r²SCAN gives CaRhPdAs2 (I-4m2) a hyperbolic spectral bandwidth Δ(ħω) of 0.00 eV and a mean interband ε″ (800–2500 nm) of 24.
r²SCAN predicts that NiAs-type cobalt monoselenide (P6$_3$/mmc) has a hyperbolic spectral bandwidth Δ(ħω) of 0.00 eV and a mean interband ε″ (800–2500 nm) of 17.
r²SCAN predicts that AuAgSc$_2$ (P4/mmm) has a hyperbolic spectral bandwidth Δ(ħω) of 0.00 eV and a mean interband ε″ (800–2500 nm) of 17.
r²SCAN gives Ga$_3$Pt$_4$Sc$_2$ (C2/m) a hyperbolic spectral bandwidth Δ(ħω) of 0.00 eV and a mean interband ε″ (800–2500 nm) of 37.
r²SCAN gives Ta5W3 (Cmmm) a hyperbolic spectral bandwidth Δ(ħω) of 0.00 eV and a mean interband ε″ (800–2500 nm) of 18.
r2SCAN+rVV10 gives La$_6$As$_3$SeS$_2$ (C2/m) a hyperbolic spectral bandwidth Δ(ħω) of 0.00 eV and a mean interband ε″ (800–2500 nm) of 0.70.
r²SCAN gives PtNi$_2$Ge (P4/mmm) a hyperbolic spectral bandwidth Δ(ħω) of 0.00 eV and a mean interband ε″ (800–2500 nm) of 38.
r²SCAN predicts that Ga$_3$Ca (P6$_3$/mmc) has a hyperbolic spectral bandwidth Δ(ħω) of 0.00 eV and a mean interband ε″ (800–2500 nm) of 41.
r²SCAN gives Zn$_5$Au$_3$La$_2$ (Ibam) a hyperbolic spectral bandwidth Δ(ħω) of 0.00 eV and a mean interband ε″ (800–2500 nm) of 54.
r²SCAN gives AgZnIn4 (P4/mmm) a hyperbolic spectral bandwidth Δ(ħω) of 0.00 eV and a mean interband ε″ (800–2500 nm) of 48.
r²SCAN gives CuLi$_2$As (P6$_3$/mmc) a hyperbolic spectral bandwidth Δ(ħω) of 0.08 eV and a mean interband ε″ (800–2500 nm) of 0.47.
r²SCAN predicts that Zn$_6$Zr$_2$Mg (P6/mmm) has a hyperbolic spectral bandwidth Δ(ħω) of 0.00 eV and a mean interband ε″ (800–2500 nm) of 37.